Computed values

the gas-phase reaction SbI3 + NH3 → SbI2(NH2) + HI was studied in transition-state theory on CCSD(T)//ωB97M-V (remark: not checked against measurements; the saddle lies below the separated products; the barrier from the reactants' complex may be much higher), where its log10 of the rate per molecule in s⁻¹ under 100 Pa of the co-reactant (200 °C) equals -5.0, its log10 of the rate per molecule in s⁻¹ under 100 Pa of the co-reactant (300 °C) equals -3.6 and its log10 of the rate per molecule in s⁻¹ under 100 Pa of the co-reactant (400 °C) equals -2.5.
the gas-phase reaction Co(acac)(C2H4)2 + H2 → CoH(C2H4)2 + Hacac (acac: acetylacetonato) was studied in transition-state theory on ωB97M(2)//PBE0-D3(BJ) (remark: not checked against measurements; the saddle lies below the separated products; a ground state's spin is unsure; oxidative addition wasn't searched), where its log10 of the rate per molecule in s⁻¹ under 100 Pa of the co-reactant (200 °C) equals -8.4, its log10 of the rate per molecule in s⁻¹ under 100 Pa of the co-reactant (300 °C) equals -6.2 and its log10 of the rate per molecule in s⁻¹ under 100 Pa of the co-reactant (400 °C) equals -4.7.
the gas-phase reaction TeF2 + H2O → TeF(OH) + HF was studied in transition-state theory on ωB97M(2)//PBE0-D3(BJ) (remark: not checked against measurements; the barrier from the reactants' complex may be much higher), where its log10 of the rate per molecule in s⁻¹ under 100 Pa of the co-reactant (200 °C) equals -0.1, its log10 of the rate per molecule in s⁻¹ under 100 Pa of the co-reactant (300 °C) equals 0.3 and its log10 of the rate per molecule in s⁻¹ under 100 Pa of the co-reactant (400 °C) equals 0.7.
Within transition-state theory on ωB97M-V, the gas-phase reaction GaI3 + NH3 → GaI2(NH2) + HI (remark: not checked against measurements; the saddle lies below the separated products; the barrier from the reactants' complex may be much higher) is found to have a log10 of the rate per molecule in s⁻¹ under 100 Pa of the co-reactant (200 °C) of -4.6, a log10 of the rate per molecule in s⁻¹ under 100 Pa of the co-reactant (300 °C) of -3.3 and a log10 of the rate per molecule in s⁻¹ under 100 Pa of the co-reactant (400 °C) of -2.3.
the gas-phase reaction Rh(thd)(C2H4)2 + H2 → RhH(C2H4)2 + Hthd (thd: 2,2,6,6-tetramethyl-3,5-heptanedionato) was studied in transition-state theory on ωB97M(2)//PBE0-D3(BJ) (remark: not checked against measurements; the saddle lies below the separated products; oxidative addition wasn't searched), where its log10 of the rate per molecule in s⁻¹ under 100 Pa of the co-reactant (200 °C) equals -9.4, its log10 of the rate per molecule in s⁻¹ under 100 Pa of the co-reactant (300 °C) equals -6.9 and its log10 of the rate per molecule in s⁻¹ under 100 Pa of the co-reactant (400 °C) equals -5.2.
Within transition-state theory on ωB97M(2)//PBE0-D3(BJ), the gas-phase reaction SbMe3 + NH3 → SbMe2(NH2) + CH4 (remark: not checked against measurements; the barrier from the reactants' complex may be much higher) is found to have a log10 of the rate per molecule in s⁻¹ under 100 Pa of the co-reactant (200 °C) of -19.1, a log10 of the rate per molecule in s⁻¹ under 100 Pa of the co-reactant (300 °C) of -15.2 and a log10 of the rate per molecule in s⁻¹ under 100 Pa of the co-reactant (400 °C) of -12.4.
Within transition-state theory on ωB97M-V//PBE0-D3(BJ), the gas-phase reaction Mo(OtBu)6 + NH3 → Mo(NH2)(OtBu)5 + tBuOH (remark: not checked against measurements; the barrier from the reactants' complex may be much higher) is found to have a log10 of the rate per molecule in s⁻¹ under 100 Pa of the co-reactant (200 °C) of -19.8, a log10 of the rate per molecule in s⁻¹ under 100 Pa of the co-reactant (300 °C) of -16.2 and a log10 of the rate per molecule in s⁻¹ under 100 Pa of the co-reactant (400 °C) of -13.6.
Within transition-state theory on ωB97M-V//PBE0-D3(BJ), the gas-phase reaction MoCpMe(CO)3 + NH3 → MoMe(NH2)(CO)3 + CpH (remark: not checked against measurements; the barrier from the reactants' complex may be much higher) is found to have a log10 of the rate per molecule in s⁻¹ under 100 Pa of the co-reactant (200 °C) of -22.1, a log10 of the rate per molecule in s⁻¹ under 100 Pa of the co-reactant (300 °C) of -17.7 and a log10 of the rate per molecule in s⁻¹ under 100 Pa of the co-reactant (400 °C) of -14.7.